Simulation summary

Within r2SCAN, Sc-doped InGaZnO4 (R3m, 11.1% of In sites substituted, 1.4×10²¹ cm⁻³) (undoped r2SCAN cell shape and volume, crystal with Ga layers distinct from Zn layers, periodically placed neutral dopants) (remark: not checked against measurements) is found to have a mean Δa/a0 (free cell) of -0.093 %, a Δc/c upon cell relaxation of -0.078 %, a lattice strain perpendicular to the c axis upon cell relaxation of -0.100 %, a fractional lattice constant change divided by dopant number density of -0.68 Å3 and a calculated ΔEg from dopant-induced strain only of 0.010 eV. the reaction Al(CH3CH(CH2)CH3)(dmap)* → Al(dmap)* + CH3CH(CH2)CH3* on Al-terminated NiAl(100) (dmap: 1-dimethylamino-2-propoxide) was studied in rev-vdW-DF2 (remark: the saddle has no imaginary mode on a rigid slab), where its breaking Al-C bond distance at the TS equals 2.14 Å, its q_Bader(ads) at the TS equals -0.77 e and its ZPE correction to Ea,fwd equals -0.04 eV. Within HSE06, a tantalum–indium defect pair (Ta(Hf)–In(Hf)) in monoclinic hafnium oxide (charge +1, spin 1/2, about C1 symmetry, nucleus: O with 1 Ta at 2.03 Å, 1 Hf at 2.04 Å and 1 In at 2.11 Å, 2.81 Å from the atom with the most spin) is found to have a smallest-magnitude principal value of the ¹⁷O hyperfine tensor of -0.01 MHz, an intermediate-magnitude principal value of the ¹⁷O hyperfine tensor of 0.20 MHz, a ¹⁷O HFC principal value Aii (greatest in magnitude) of -9.03 MHz and a core-polarization contribution to the ¹⁷O isotropic hyperfine coupling constant of 2.23 MHz. bulk InSb (F-43m) in which 6.25% of the antimony sites are occupied by tellurium (impurity density 9.0×10²⁰ cm⁻³) (regular array of uncharged dopant atoms, r2SCAN+rVV10-optimized cell of the undoped host, spin-orbit effects omitted) was studied in LAK on r2SCAN geometries (remark: the same calculation in HSE06 missed its lab check), where its calculated host band gap change from the same number of free electrons alone (jellium countercharge, no dopant atoms) equals -0.010 eV. Interstitial W in MgZn7Se8 (F-43m) (an ordered alloy, with the pure elements as reservoirs) was studied in HSE06 (remark: a lower state may be missing; a hybrid suits this metal reservoir poorly; not checked against measurements), where its formation energy ΔEf with the Fermi level at the center of the bandgap equals 5.01 eV, its stable charge state q at midgap EF equals 2 e, its ΔEf(q = +3) with the Fermi energy at the VBM equals 1.62 eV, its ΔEf(q = +2) with the Fermi energy at the VBM equals 2.51 eV, its ΔEf(q = +1) with the Fermi energy at the VBM equals 4.15 eV and its ΔEf(q = 0) with the Fermi energy at the VBM equals 6.50 eV. B on Ga's site next to interstitial N in wurtzite GaN (P63mc) (charge +3, Cs symmetry, local vibrational mode: the 4th highest of 13) was studied in r2SCAN, where its harmonic vibrational wavenumber equals 1032 cm⁻¹, its ν̃_harm (¹⁴N → ¹⁵N at the defect's N) equals 1031 cm⁻¹ and its ω_harm (defect B: ¹¹B → ¹⁰B) equals 1054 cm⁻¹. Within r2SCAN, the cobalt interstitial in luzonite Ga3AlAs4 (P-43m) (chemically ordered alloy) (remark: a lower state may be missing) is found to have a number of unpaired electrons per defect of charge +1 of 2, a number of unpaired electrons per defect of charge 0 of 1, a number of unpaired electrons per defect of charge -1 of 0.0, a local magnetic moment on the Co atom in charge state +1, within its PAW sphere of 1.82 Bohr magnetons and a local magnetic moment on the Co atom in charge state 0, within its PAW sphere of 1.19 Bohr magnetons. the reaction NiCp(NO)* → Ni(NO)* + (Cp)* on Al-terminated Ni2Al3(10-11) was studied in r2SCAN+rVV10//rev-vdW-DF2 (remark: the same calculation in rev-vdW-DF2 missed its lab check; it probably has a faster way to split; no saddle, and the path may rise further), where its proposed-path barrier height above the adsorbed initial state equals 0.47 eV and its maximum energy along the proposed reaction path, relative to the gas-phase reactant equals -3.15 eV. gaseous ZnEt2(SMe2) (name: (dimethyl sulfide)diethylzinc) was studied in binary-encounter-Bethe (BEB) theory on Hartree-Fock orbitals with an ωB97M-V threshold (remark: this method missed its lab check), where its peak total electron-impact ionisation cross-section equals 23.8 Å². Within a mean-field microkinetic model on RPBE//rev-vdW-DF2 (worse than guessing on published processes), thermal ALD of Rh on Rh(211) from Rh(hfac)(CO)2, then HCOOH (doses: 10 Pa for 2 s then 100 Pa for 10 s, with 5 s purges, hfac: hexafluoroacetylacetonate) (remark: this model missed its lab check; every site acts as a step edge in the model; the precursor already loosens a ligand as it lands; the model has no sink for the precursor's carbon, so any that stays limits growth; no growth of Rh, with solid C favoured; that may be false, as this functional puts deposition too far uphill) is found to have a net growth per cycle (GPC) of Rh at 100 °C of 0.012 atoms/nm². Within PBEsol, Si randomly substituted for Al in CuAl2 (copper dialuminide) (I4/mcm) (9% of Al sites, equivalent to 6.2 per 100 total lattice sites) is found to have an atomic RMSD from ideal lattice sites of 0.05 Å and a largest principal lattice strain in any cell vs. the perfect crystal at the same volume (±2 points) of 1.0 %. Within r2SCAN, an ordered alloy with Pt substituting for 1 of 16 Ru atoms in Ru (ruthenium) (P63/mmc) (modeled as electrically neutral Ru15Pt in a P-6m2 cell) is found to have a mean lattice parameter ⟨a⟩ (host-cell basis) of 2.709 Å and an average lattice constant ⟨c⟩ in terms of the host cell of 4.276 Å.